DFT results

Pd5CuAs (space group P4/mmm), neutral Cu-on-Pd antisite (12-fold site), 28-atom cell
functional: r2SCAN+SOC
mean density of states in a window of roughly ±0.4 eV centred on E_F: 0.502 states/eV per atom

gamma-indium(II) selenide, Y_In (site 1 of 2), 1 in 14
functional: MACE-MPA-0+D3(BJ) (machine-learned potential)
ΔE_sub: -1.76 eV

ordered W0.5Mo0.5Ge2(010) surface (space group Cmmm), 4.1 Å film
functional: DFT-r2SCAN
electron work function: 4.59 eV

In4AlAs3Sb2 (space group P1), Pb substituting for In (site 2 of 4), 1 in 12
functional: DFT-HSE06
theoretical HOMO-LUMO gap: 0.000 eV

Cu2HfSe3 (space group P21/m), sheet, 1 layer
functional: r2SCAN+D3(BJ)-ATM
cleavage energy E_cl: 0.29 J/m2

niobium iron boride Nb2FeB2 (space group P4/mbm), Ni_Fe, 1 in 6
functional: DFT-PBEsol
mean density of states in a window of roughly ±0.4 eV centred on E_F: 0.547 states/eV per atom
spin polarisation near the Fermi level: 30.85 %
net μ_spin per cell: 8.641 Bohr magnetons
highest spin magnetic moment among all atomic sites: 1.647 Bohr magnetons

iron germanide Fe5Ge (space group P-3m1), Fe_Ge⁰, 36-atom cell
functional: DFT-PBEsol
mean density of states in a window of roughly ±0.4 eV centred on E_F: 0.866 states/eV per atom
spin polarisation near the Fermi level: -2.77 %
net μ_spin per cell: 63.33 Bohr magnetons
highest spin magnetic moment among all atomic sites: 2.395 Bohr magnetons

zirconium cobalt germanide ZrCoGe (space group P4/nmm), (100) surface, 5.7 Å film
functional: MS0
mean density of states in a window of roughly ±0.2 eV centred on E_F: 0.634 states/eV per atom

intermetallic PtPdCu6 (space group P4/mmm), Zn_Pd, 1 in 4
functional: DFT-r2SCAN
ΔE_sub: -0.06 eV

tantalum nickel antimonide TaNi9Sb2 (space group P4/mmm)
functional: DFT-r2SCAN
lattice parameter a: 3.672 angstrom
unit-cell edge length c: 11.05 angstrom

ordered Sc0.4In0.6N(11-20) surface (space group R3m), 3.5 Å film
functional: HISS
VBM depth below vacuum: 5.29 eV

KLiZnO2 (space group C2/m)
functional: DFT (LDA)
theoretical largest eigenvalue gap in the neighborhood of the Fermi level: 2.355 eV
theoretical HOMO-LUMO gap: 2.355 eV

Hf2SnS5Se (space group Cm)
functional: rev-vdW-DF2
harmonic mean of the directional hole effective masses: 0.574 m0
mixing enthalpy with respect to Cm Hf3S5Se and Cm Sn3S5Se: 20.53 meV per atom

WO2Cl2 (tungstyl chloride) (space group Cc), isolated sheet, 2 layers
functional: DFT-r2SCAN
remark: doubtful
harmonic mean of the directional hole effective masses: 2.263 m0

MoSTe (space group Pmmn)
functional: HSE06+D3
theoretical smallest direct gap: 1.468 eV

silver bismuth antimonide Ag4BiSb (space group F-43m), Bi_Sb⁰, 48-atom cell, from the pure elements
functional: DFT-r2SCAN
remark: doubtful
E_form: -0.32 eV